Computed values

Sn<sub>2</sub>Sb<sub>2</sub>Se<sub>5</sub> (Cm, monoclinic), +2.4% (001) biaxial strain
functional: DFT-PBEsol
cell length a: 13.31 Å
b: 5.950 Å
lattice constant c: 9.335 Å
D<sub>calc</sub>: 5.698 g cm⁻³
mean distance to the closest neighbouring atom: 2.763 Å
smallest first-neighbour distance of selenium: 2.702 Å